crystal	method	remark	result
a-Hf0.7Sc0.3O1.35N0.34/GaN stack	r2SCAN with hybrid band edges	a learned potential made the glass; this method failed a lab check: barrier for electrons	conduction band offset (Hf0.7Sc0.3O1.35N0.34 relative to GaN) 1.23 eV
MoN (10-10) [P63mc]/Bi2MoO6 (110) [Pca21] stack	r2SCAN+rVV10 with HSE06 band edges	this method failed a lab check: a barrier's change between two metals on one substrate	n-type SBH 0.446 eV; p-type SBH 2.60 eV
TiSi on CdTe(110)	r2SCAN with HSE06 band edges	this method failed a lab check: a barrier's change between two contacts on one III–V crystal; this method failed a lab check: a barrier's change between two nitrides or other such compounds on Si or Ge	n-type SBH 0.158 eV; p-type SBH 1.09 eV
VIr3 (100) [Pm-3m]/ZnAl2Se4 (100) [I-4] stack	r2SCAN+rVV10 with HSE06 band edges	this method failed a lab check: a barrier's change between two metals on one substrate	n-type SBH 1.83 eV; p-type SBH 1.40 eV
Bi (0001) in contact with rock salt-structured KCl (110)	r2SCAN+rVV10 with HSE06 band edges	-	n-type SBH 3.10 eV
Au on a BAs (001) substrate	r2SCAN with HSE06 band edges	this method failed a lab check: a barrier's change between two contacts on one III–V crystal; this method failed a lab check: a barrier's change between two nitrides or other such compounds on Si or Ge	n-type SBH 1.21 eV; p-type SBH 0.549 eV
CoSi2 (110) [Fm-3m]/MgTe (11-20) [P63mc] stack	r2SCAN+rVV10 with HSE06 band edges	this method failed a lab check: a barrier's change between two metals on one substrate	n-type SBH 1.57 eV; p-type SBH 1.54 eV
Pd (100) [Fm-3m]/InGa3N4 (010) [Cm] [wurtzite (11-20)] stack	r2SCAN+rVV10 with HSE06 band edges	this method failed a lab check: a barrier's change between two metals on one substrate	n-type SBH 0.718 eV; p-type SBH 1.47 eV